Computed values

Pb2Pd6Sc (P-62m, no. 189)
functional: r²SCAN+rVV10
electronic density of states near the Fermi level (within about 0.2 eV): 0.270 states/eV per atom

Zn2Ag3CuSr4 (Cm, no. 8), under biaxial strain of +1% in the (001) plane
functional: HSE06 hybrid DFT
electronic density of states near the Fermi level (within about 0.2 eV): 0.455 states/eV per atom
strain energy Es: 1.122 meV/atom
average in-plane normal stress (+ tensile, − compressive): 0.546 GPa

ordered Si2.5Ge0.5C2 (Imm2, no. 44)
functional: DFT (PBEsol)
electronic density of states near the Fermi level (within about 0.2 eV): 0.097 states/eV per atom

AlB2-type TaB2 (P6/mmm), -0.5% uniaxial strain along [0001]
functional: WC
electronic density of states near the Fermi level (within about 0.2 eV): 0.333 states/eV per atom
average vF: 8.753 10⁵ m/s

Pd5TiSi (P4/mmm, no. 123)
functional: optB88-vdW
electronic density of states near the Fermi level (within about 0.2 eV): 0.477 states/eV per atom
VRH shear modulus G: 69.44 GPa
aggregate Young's modulus Y (VRH): 183.8 GPa
elastic stiffness c11: 245.4 GPa
elastic stiffness c12: 148.4 GPa
elastic stiffness c13: 127.1 GPa

CuIrTi2Hf2 (P4/mmm, no. 123), under biaxial strain of -1.2% in the (001) plane
functional: DFT (PBEsol)
electronic density of states near the Fermi level (within about 0.2 eV): 0.475 states/eV per atom
strain energy Es: 3.574 meV/atom
average in-plane normal stress (+ tensile, − compressive): -2.559 GPa

SnCo2Fe (P4/mmm, no. 123), under biaxial strain of +0.8% in the (001) plane
functional: r2SCAN meta-GGA
electronic density of states near the Fermi level (within about 0.2 eV): 0.226 states/eV per atom
average vF: 6.862 10⁵ m/s
electron spin polarization in an energy window around EF: 27.82 %
largest local magnetic moment (spin contribution): 3.171 Bohr magnetons
strain energy Es: 1.226 meV/atom
average in-plane normal stress (+ tensile, − compressive): 1.947 GPa

Cr5W4 (P-3m1), on the lattice of V5W4
functional: OFR2
electronic density of states near the Fermi level (within about 0.2 eV): 0.661 states/eV per atom

PtMoHfS6 (P3m1, no. 156)
functional: rev-vdW-DF2
electronic density of states near the Fermi level (within about 0.2 eV): 0.191 states/eV per atom

Cu2HgGeSeTe3 (Cm)
functional: N12
electronic density of states near the Fermi level (within about 0.2 eV): 0.068 states/eV per atom

TaV2 (Cmmm), +1.6% uniaxial strain along [100], other dimensions held
functional: DFT (PBEsol)
electronic density of states near the Fermi level (within about 0.2 eV): 1.626 states/eV per atom
strain energy Es: 3.053 meV/atom
longitudinal stress in uniaxial tension (+) or compression (−): 4.086 GPa

Ni4PtCo2Fe (Pmmm, no. 47)
functional: HISS
electronic density of states near the Fermi level (within about 0.2 eV): 0.219 states/eV per atom
electron spin polarization in an energy window around EF: -32.82 %
largest local magnetic moment (spin contribution): 3.430 Bohr magnetons

ZnAg4Sr (P-6m2, no. 187)
functional: HISS
remark: doubtful
electronic density of states near the Fermi level (within about 0.2 eV): 0.377 states/eV per atom

1T-NbS2, P = 1.5 GPa
functional: DFT-LDA
electronic density of states near the Fermi level (within about 0.2 eV): 0.503 states/eV per atom
average vF: 5.231 10⁵ m/s

AlW4GeC2 (P-6m2, no. 187)
functional: DFT (PBEsol)
electronic density of states near the Fermi level (within about 0.2 eV): 0.560 states/eV per atom
VRH shear modulus G: 98.39 GPa
aggregate Young's modulus Y (VRH): 258.1 GPa
elastic stiffness c11: 333.9 GPa
elastic stiffness c12: 119.0 GPa
elastic stiffness c13: 203.9 GPa

PbGeAs2 (P-4m2, no. 115)
functional: rMGGAC
electronic density of states near the Fermi level (within about 0.2 eV): 0.350 states/eV per atom
average vF: 5.751 10⁵ m/s

Pd2Au2Al (I4/mmm)
functional: WC+SOC
electronic density of states near the Fermi level (within about 0.2 eV): 0.307 states/eV per atom

Fe3Nb (Pm-3m, no. 221)
functional: r2SCAN meta-GGA
electronic density of states near the Fermi level (within about 0.2 eV): 0.933 states/eV per atom
average vF: 2.325 10⁵ m/s
electron spin polarization in an energy window around EF: -94.69 %
largest local magnetic moment (spin contribution): 2.075 Bohr magnetons

BaAu2Si (P63/mmc), on the lattice of BaNi2Si
functional: HSE06 hybrid DFT
electronic density of states near the Fermi level (within about 0.2 eV): 0.358 states/eV per atom

Ga2Sr3As4 (C2/m, no. 12), uniaxial strain ε = +1% along [010]
functional: BEEF-vdW
electronic density of states near the Fermi level (within about 0.2 eV): 0.080 states/eV per atom

Ag7Pt (Fm-3m, no. 225)
functional: vdW-DF-cx
electronic density of states near the Fermi level (within about 0.2 eV): 0.231 states/eV per atom

Cd3SbBr3 (Pm-3m, no. 221)
functional: optB88-vdW
electronic density of states near the Fermi level (within about 0.2 eV): 0.185 states/eV per atom
VRH shear modulus G: 17.54 GPa
aggregate Young's modulus Y (VRH): 46.19 GPa
elastic stiffness c11: 85.66 GPa
elastic stiffness c12: 20.31 GPa
elastic stiffness c44: 11.25 GPa

Zn6FePtBa2 (Fm-3m, no. 225), P = 8 GPa
functional: MGGAC
electronic density of states near the Fermi level (within about 0.2 eV): 0.440 states/eV per atom

ordered Mg1.5Zn0.5Au (Cmmm, no. 65), uniaxial strain ε = -1% along [010]
functional: DFT (PBEsol)
remark: doubtful: the k-mesh, or the interpolation on it, may be too coarse
electronic density of states near the Fermi level (within about 0.2 eV): 0.259 states/eV per atom